[harmonic transition-state theory on rev-vdW-DF2] the reaction CH3CH2OH* → CH3CHOH* + H* on Rh(111) precovered with 1.9 (MeCp) per nm², 1.57 nm² cell (remark: this method missed its lab check on clean surfaces' barriers; any barrier to entering the layer is left out): log10 of the reactive uptake coefficient at 300 °C, excluding site blocking by the layer = -2.6
[harmonic transition-state theory on RPBE//rev-vdW-DF2] reaction Ru(PhEt)(chd)* → Ru(chd)* + PhEt* on Ru(10-15) precovered with 11.8 H per nm², 1.69 nm² cell, PhEt: ethylbenzene, chd: 1,3-cyclohexadiene (remark: the barrier may be too high, as the path starts above the reactants' lowest state; any barrier to entering the layer is left out; may be too fast, as any rise to the separated fragments isn't counted): log10 of the reactive uptake coefficient at 300 °C, excluding site blocking by the layer = -6.4
[harmonic transition-state theory on RPBE//rev-vdW-DF2] the reaction HCOOH* → HCO* + OH* on Mo(321) precovered with 3.0 (CH3)3CN per nm², 1.67 nm² cell (remark: the layer has a lower arrangement that the search missed; counts from the reactant's rearranged layer; the top may be too high, as its layer is in a higher form than the reactant's; the search may have missed a lower arrangement of the layer; any barrier to entering the layer is left out): log10 of the reactive uptake coefficient at 300 °C, excluding site blocking by the layer = -7.9
[harmonic transition-state theory on RPBE//rev-vdW-DF2] the reaction Ni(EtCp)2* → Ni(EtCp)* + (EtCp)* on Ni/Si-terminated NiSi(111) precovered with 3.9 I per nm², 1.54 nm² cell (remark: the barrier may be too high, as the path starts above the reactants' lowest state; any barrier to entering the layer is left out; may be too fast, as any rise to the separated fragments isn't counted): log10 of the reactive uptake coefficient at 300 °C, excluding site blocking by the layer = -27.8